Calculated properties

When the reaction N-Ta(NtBu)(NEt2)2* + NH3 + NH3 → N-Ta(NtBu)(NH2)(NEt2)* + HNEt2 + NH3 (co-reactant's ligand exchange; following N-H* + Ta(NtBu)(NEt2)3 → N-Ta(NtBu)(NEt2)2* + HNEt2; the grafted Ta is bonded to one NH of the surface) on β-Si3N4(0001) with 6.0 NH2 and 6.0 NH per nm² (1.50 nm² cell) is calculated with r2SCAN+rVV10, the H-N distance at the transition state (a bond that the reaction forms, shorter of two) is 1.15 Å, the H-N distance at the transition state (a bond that the reaction forms, longer of two) is 1.48 Å, the saddle-point distance R(Ta···N) of the bond formed in the reaction is 2.20 angstrom, the transition-state N-H bond length, shorter of the two bonds broken is 1.16 angstrom, the interatomic N-H distance at the TS for the longer of two bonds that break is 1.52 angstrom and the saddle-point distance R(Ta···N) of the bond broken in the reaction is 2.27 angstrom.